Computed values

HSE06 ΔSCF on r²SCAN+rVV10 geometries predicts that a Cl atom (bonded to Al, and to Al of the surface; one of 3 alike) of intact adsorbed AlCl3 on bare α-Al2O3(0001) (coverage 0.73 per nm²) (remark: not checked against measurements) has a ΔEB(Cl 2p3/2) relative to Al-bonded Cl in AlCl₃ gas of -1.47 eV.
r²SCAN ΔSCF on r²SCAN+rVV10 geometries predicts that a Cl atom (bonded to Si of the surface) of reacted BCl3 (split into CH3BCl2 (with CH3 from the slab, with no bond to the surface) and Cl (on Si)) on a-SiO₂ (4.1 Si-CH₃/nm²) (coverage 0.69 per nm²) (remark: not checked against measurements; one small patch, and a learned potential made the glass; other products may be lower) has a ΔEB(Cl 2p3/2) relative to B-bonded Cl in BCl₃ gas of -1.99 eV, a Cl 2p3/2 CLS in the initial-state approximation, relative to Cl bonded to B in isolated BCl₃ molecules of -1.03 eV and a core-hole screening part of the Cl 2p3/2 CLS relative to Cl bonded to B in an isolated BCl₃ molecule of -0.96 eV.